DFT results

PET-MAD-S 1.6 (machine-learned potential) predicts that Hf5Al2C3 [R-3m] has a bulk modulus of 142 GPa.